compound & space group & case & method & QTAIM atomic charge q(Ir) [e] & minimum Ir-Si distance [angstrom] & Ir height above the topmost host atom [angstrom] \\
\hline
MoSi2 & I4/mmm & cleavage through a sheet of Ir on Mo sites in the (001) plane, C11b structure, 2.44 Ir per nm² or 1 per 4 primitive cells of the plane, neutral cell, cut between atomic planes 1.33 Å apart, with Si outermost on both sides, with Ir on the relaxed surface after cleaving & DFT (r2SCAN) & -1.78 & 2.378 & -1.55 \\